First-principles data

* Mg3CdTe3S [#160]: r2SCAN meta-GGA density 4.006 g/cm³, mean distance to the nearest neighbour 2.624 Å, lattice constant a 8.904 Å, lattice constant c 10.87 Å, mean distance from Te to its 4 nearest neighbours 2.793 Å, mean distance from S to its 4 nearest neighbours 2.536 Å
* Cu7In [#225]: r2SCAN meta-GGA density 9.154 g/cm³, mean distance to the nearest neighbour 2.618 Å, lattice constant a 7.405 Å, mean distance from the Cu site to its 12 nearest neighbours 2.618 Å
* RuNiPt2 [Fm-3m]: DFT (PBEsol) density 16.47 g/cm³, mean distance to the nearest neighbour 2.621 Å, lattice constant a 6.054 Å, mean distance from the Pt site to its 8 nearest neighbours 2.621 Å
* MgYPd2 [#225]: r2SCAN meta-GGA density 7.144 g/cm³, mean distance to the nearest neighbour 2.909 Å, lattice constant a 6.718 Å, mean distance from the Pd site to its 8 nearest neighbours 2.909 Å
* CsTaTeO6 [#149]: r2SCAN meta-GGA density 5.414 g/cm³, mean distance to the nearest neighbour 2.072 Å, lattice constant a 5.316 Å, lattice constant c 6.734 Å, mean distance from the Ta site to its 6 nearest neighbours 1.998 Å
* Ga2BiAs [#115]: r2SCAN meta-GGA density 6.473 g/cm³, mean distance to the nearest neighbour 2.563 Å, lattice constant a 4.241 Å, lattice constant c 6.040 Å, mean distance from the Bi site to its 4 nearest neighbours 2.692 Å
* Ti3FeAl4 [#123]: DFT (PBEsol) density 4.342 g/cm³, mean distance to the nearest neighbour 2.669 Å, lattice constant a 2.825 Å, lattice constant c 14.73 Å, mean distance from the Ti site to its 14 nearest neighbours 2.960 Å
* Cr3Co4Ge2 [#164]: DFT (PBEsol) density 8.796 g/cm³, mean distance to the nearest neighbour 2.422 Å, lattice constant a 3.969 Å, lattice constant c 7.429 Å, mean distance from the Cr site to its 8 nearest neighbours 2.448 Å
* ThCr2Si2-type LaPd2As2: r2SCAN meta-GGA density 8.502 g/cm³, mean distance to the nearest neighbour 2.691 Å, lattice constant a 4.333 Å, lattice constant c 10.44 Å, mean distance from the La site to its 16 nearest neighbours 3.352 Å
* NaCu3TiS4 [#215]: r2SCAN meta-GGA density 3.657 g/cm³, mean distance to the nearest neighbour 2.332 Å, lattice constant a 5.614 Å, mean distance from the Cu site to its 4 nearest neighbours 2.377 Å
* Se [P3121]: rev-vdW-DF2 density 5.066 g/cm³ [lab value: density 4.8 g/cm³ (hexagonal-rhombohedral, gray)]
* Na4Sn2Se3STe2 [P1]: DFT (PBEsol) density 3.511 g/cm³, mean distance to the nearest neighbour 2.606 Å, lattice constant a 7.310 Å, lattice constant b 7.848 Å, lattice constant c 7.935 Å, mean distance from the Na site to its 4 nearest neighbours 2.909 Å
* KInSe [#63]: r2SCAN meta-GGA density 4.429 g/cm³, mean distance to the nearest neighbour 3.227 Å, lattice constant a 5.527 Å, lattice constant b 9.556 Å, lattice constant c 6.612 Å, mean distance from the In site to its 2 nearest neighbours 3.306 Å
* La2PtGa [P4/mmm]: r2SCAN meta-GGA density 8.765 g/cm³, mean distance to the nearest neighbour 3.191 Å, lattice constant a 3.697 Å, lattice constant c 7.522 Å, mean distance from the Pt site to its 8 nearest neighbours 3.160 Å
* CaAu3B [P4mm]: r2SCAN meta-GGA density 11.99 g/cm³, mean distance to the nearest neighbour 2.387 Å, lattice constant a 4.384 Å, lattice constant c 4.624 Å, mean distance from the Au site to its first shell of neighbours 2.243 Å
* cadmium germanium phosphide [#115]: r2SCAN meta-GGA density 4.557 g/cm³, mean distance to the nearest neighbour 2.410 Å, lattice constant a 3.888 Å, lattice constant c 5.956 Å, mean distance from the Cd site to its 4 nearest neighbours 2.533 Å [lab value: CdGeP2 (chalcopyrite, I-42d): density 4.48 g/cm³]
* ordered Zr2Se0.75S0.25 [#44]: r2SCAN meta-GGA density 6.408 g/cm³, mean distance to the nearest neighbour 2.734 Å, lattice constant a 3.493 Å, lattice constant b 24.45 Å, lattice constant c 6.061 Å, mean distance from S to its 6 nearest neighbours 2.696 Å
* Cd3Mg2STe4 [#44]: r2SCAN meta-GGA density 4.745 g/cm³, mean distance to the nearest neighbour 2.739 Å, lattice constant a 4.528 Å, lattice constant b 4.529 Å, lattice constant c 31.68 Å, mean distance from the Mg site to its 4 nearest neighbours 2.790 Å
* Ba2FeInO6 [#225]: r2SCAN meta-GGA (remark: not the ground state) density 6.840 g/cm³, mean distance to the nearest neighbour 2.103 Å, lattice constant a 8.070 Å, mean distance from the Fe site to its 6 nearest neighbours 1.880 Å
* Al3As2P [#156]: DFT (PBEsol) density 3.292 g/cm³, mean distance to the nearest neighbour 2.411 Å, lattice constant a 3.963 Å, lattice constant c 9.709 Å, mean distance from the P site to its 4 nearest neighbours 2.396 Å
* copper(I) phosphate [#215]: r2SCAN meta-GGA density 5.306 g/cm³, mean distance to the nearest neighbour 1.754 Å, lattice constant a 4.471 Å, mean distance from the O site to its 4 nearest neighbours 1.960 Å
* InGaS2Te [#9]: r2SCAN meta-GGA density 4.290 g/cm³, mean distance to the nearest neighbour 2.400 Å, lattice constant a 10.53 Å, lattice constant b 10.43 Å, lattice constant c 7.229 Å, β of the conventional cell 132.8 °
* BaZn2 [#191]: r2SCAN meta-GGA density 5.268 g/cm³, mean distance to the nearest neighbour 2.957 Å, lattice constant a 4.644 Å, lattice constant c 4.525 Å, mean distance from the Zn site to its 10 nearest neighbours 3.362 Å
* CsTlTaSI5 [#44]: HSE06 hybrid DFT density 5.030 g/cm³, mean distance to the nearest neighbour 2.900 Å, lattice constant a 7.961 Å, lattice constant b 8.188 Å, lattice constant c 12.00 Å, mean distance from Cs to its 12 nearest neighbours 4.116 Å